gaseous ZrI2, name: zirconium diiodide / ωB97X-D3(BJ) / Zr-I distance (center to ligand) 2.679 Å / I-Zr-I angle 154 degrees
reaction of ZrF4 with HI to form ZrF3I and HF in the gas phase / ωB97X-D3(BJ) / Zr-I distance (new bond in the first product) 2.68 Å / Zr-I Mayer bond order (new bond in the first product) 1.08 / Hirshfeld charge on the Zr in the first product 0.88 e / H-F distance (new bond in the second product) 0.93 Å / H-F Mayer bond order (new bond in the second product) 0.97
the gas-phase ligand exchange ZrF4 + AlI3 → ZrF3I + AlFI2 / ωB97X-D3(BJ) / Zr-I distance (new bond in the first product) 2.68 Å / Zr-I Mayer bond order (new bond in the first product) 1.08 / Hirshfeld charge on the Zr in the first product 0.88 e / Al-F distance (new bond in the second product) 1.64 Å / Al-F Mayer bond order (new bond in the second product) 1.14 / Hirshfeld charge on the Al in the second product 0.50 e